Calculated properties

Within HSE06-D3//r2SCAN+rVV10, Hf(NMe2)4 adsorbed on Si0.5Ge0.5(100)-(2×1), with one Cl on each dimer atom (coverage 0.82 per nm², reacted: HfC8H24N4Cl (with Cl from the surface, on Si)) (remark: not checked against measurements; one random arrangement of the alloy; other products may be lower) is found to have a reactive chemisorption energy, gas-phase reference (negative = exothermic) of -1.14 eV.